{"compound": "Cu3AsS4", "space_group": "P-43m", "system": "W substituting for Cu, 1 in 12", "method": "DFT-PBEsol", "density of states within about 0.4 eV of the Fermi level [states/eV per atom]": 0.326}
{"compound": "monoclinic HgSn3SbAs", "space_group": "P21/m, no. 11", "method": "DFT (r2SCAN)", "volume [Å³ per atom]": 26.9}
{"compound": "Mg3IrCu", "space_group": "Cmcm", "system": "(100) surface, 4.4 Å film", "method": "DFT-PBEsol", "work function [eV]": 3.46}
{"compound": "YCoGe2", "space_group": "Cmcm", "system": "(100) surface, 10.2 Å film", "method": "DFT (LDA)", "work function [eV]": 4.05}
{"compound": "tetragonal Zr4GeSi", "space_group": "P4/mcc, no. 124", "system": "(101)-oriented surface, 4.1 Å thin film", "method": "DFT (r2SCAN)", "mean distance to the nearest neighbour [Å]": 2.746, "distance between the film's outermost nuclei [Å]": 2.652, "shortest distance between two atoms [Å]": 2.565}
{"compound": "monoclinic TaNb4Fe", "space_group": "C2/m, no. 12", "method": "DFT-PBEsol", "net moment [μB per atom]": 0.02}
{"compound": "BaRu2O6", "space_group": "Pbam", "system": "(100) surface, 12.0 Å film", "method": "optB86b-vdW", "density of states within about 0.2 eV of the Fermi level [states/eV per atom]": 0.599}
{"compound": "Sc4CSb2", "space_group": "I4/mmm", "system": "Pb substituting for Sb, 1 in 10", "method": "BEEF-vdW", "density of states within about 0.4 eV of the Fermi level [states/eV per atom]": 0.742}
{"compound": "tetragonal ScFe4P2", "space_group": "P42/mnm, no. 136", "system": "(001)-oriented surface, 5.3 Å thin film", "method": "DFT-PBEsol", "calculated band gap [eV]": 0.00}
{"compound": "orthorhombic Ca2MgPAs", "space_group": "Cmc21, no. 36", "method": "PET-MAD-S 1.6+D3(BJ) (machine-learned potential)", "remark": "without LO-TO splitting", "top optical phonon [cm⁻¹]": 364}
{"compound": "triclinic FeVP2O8F2", "space_group": "P-1, no. 2", "system": "neutral v_F defect, vs. pure elements, 28 atoms/cell", "method": "hybrid DFT (HSE06)", "remark": "doubtful: it includes the strain energy of another functional's geometry", "defect formation energy [eV]": 2.56}
{"compound": "orthorhombic InGa2AlAs4", "space_group": "Amm2, no. 38", "system": "Zn_Al defect, substituted fraction x = 1/4", "method": "PBEsol+D3(BJ)", "remark": "doubtful: it includes the strain energy of another functional's geometry", "substitution energy [eV]": 0.92}
{"compound": "monoclinic Sc4H11F", "space_group": "Cm, no. 8", "system": "neutral O_i defect, 32 atoms per supercell", "method": "DFT-PBEsol", "density of states within about 0.4 eV of the Fermi level [states/eV per atom]": 0.043}
{"compound": "orthorhombic SnSiGe2", "space_group": "Pmc21, no. 26", "system": "Nb_Sn defect (site 2 of 2), substituted fraction x = 1/8", "method": "r2SCANh", "calculated widest gap near the Fermi level [eV]": 0.255, "calculated gap between filled and empty levels [eV]": 0.255, "net spin moment of the cell [μB]": 1, "largest spin moment on one atom [μB]": 0.858}
{"compound": "TiNbMnRu", "system": "film, in (110) orientation,, ≈9 Å thick, Mn → Re substitution at the outermost Mn sites", "method": "DFT-PBEsol", "work function [eV]": 4.76}
{"compound": "Pb4S3Se", "space_group": "P21/m", "method": "N12-SX", "calculated smallest direct gap [eV]": 1.012}
{"compound": "Heusler ZrCo2Al", "system": "(110)-oriented surface, 6.4 Å thin film", "method": "DFT (LDA)", "remark": "doubtful", "density of states within about 0.2 eV of the Fermi level [states/eV per atom]": 0.719}
{"compound": "monoclinic Ca2Ge3O8", "space_group": "C2/m, no. 12", "system": "(110)-oriented surface, 5.1 Å thin film", "method": "r2SCAN+D3(BJ)-ATM", "calculated smallest direct gap [eV]": 3.859}
{"compound": "tetragonal Ta8Au", "space_group": "I4/mmm, no. 139", "system": "(001)-oriented surface, 6.8 Å thin film", "method": "hybrid DFT (HSE06)", "calculated band gap [eV]": 0.00}
{"compound": "triclinic Mg4CdHgSe6", "space_group": "P1, no. 1", "method": "MACE-MPA-0+D3(BJ) (machine-learned potential)", "energy of formation [eV per atom]": -0.96}
{"compound": "CsUAuTe3", "space_group": "Cmcm", "system": "(110) surface, 12.5 Å film", "method": "DFT (r2SCAN)", "electron affinity [eV]": 4.16}
{"compound": "monoclinic W2S3Se", "space_group": "P2/m, no. 10", "method": "optB88-vdW", "energy of formation [eV per atom]": -0.99}
{"compound": "trigonal ScHf3Al8", "space_group": "P3m1, no. 156", "system": "Sn_Al defect (site 3 of 4), substituted fraction x = 1/24", "method": "MGGAC", "density of states within about 0.4 eV of the Fermi level [states/eV per atom]": 0.337}
{"compound": "rhombohedral Sc5Ti3N8", "space_group": "R-3m, no. 166", "method": "hybrid DFT (HSE06)", "density of states within about 0.4 eV of the Fermi level [states/eV per atom]": 0.210, "shear modulus (Hill average) [GPa]": 196.8, "Young's modulus (Hill average) [GPa]": 468.1, "elastic constant C11 [GPa]": 512.9, "elastic constant C12 [GPa]": 120.6, "elastic constant C13 [GPa]": 117.5}
{"compound": "MgLa2Au3Ga4", "space_group": "P-4m2", "system": "neutral Ga vacancy (site 3 of 3), 30-atom cell, from the pure elements", "method": "PET-MAD-S 1.6 (machine-learned potential)", "defect formation energy [eV]": 1.33}
{"compound": "tetragonal TaWGeSi3", "space_group": "P4mm, no. 99", "system": "neutral Si_Ge defect, 24 atoms per supercell", "method": "optB88-vdW", "density of states within about 0.4 eV of the Fermi level [states/eV per atom]": 0.241}
{"compound": "trigonal SiC (silicon carbide)", "space_group": "P3m1, no. 156", "system": "O_C defect (site 1 of 5), substituted fraction x = 1/35", "method": "GFN1-xTB (tight binding)", "calculated widest gap near the Fermi level [eV]": 1.143, "calculated gap between filled and empty levels [eV]": 1.117, "experimental value": "undoped SiC (2H): band gap 3.33 eV (low temperature)"}
{"compound": "trigonal InAl5Sb6", "space_group": "P3m1, no. 156", "system": "Ge_In defect, substituted fraction x = 1/4", "method": "hybrid DFT (HSE06)", "remark": "doubtful: it includes the strain energy of another functional's geometry", "substitution energy [eV]": 1.25}
{"compound": "Ta4NbMo5", "space_group": "P4/mmm", "system": "(110) surface, 9.0 Å film", "method": "r2SCAN+D3(BJ)-ATM+SOC", "remark": "doubtful", "density of states within about 0.2 eV of the Fermi level [states/eV per atom]": 0.731}
{"compound": "cubic WRu12", "space_group": "Im-3, no. 204", "system": "(001)-oriented surface, 3.6 Å thin film", "method": "DFT-PBEsol", "surface energy [J/m²]": 2.98}
{"compound": "Ca2V2O7", "space_group": "C2/m", "system": "(110) surface, 16.7 Å film", "method": "hybrid DFT (HSE06)", "electron affinity [eV]": 2.93}
{"compound": "CoNi", "space_group": "R-3m", "method": "MACE-MPA-0 (machine-learned potential)", "energy of formation [eV per atom]": 0.00}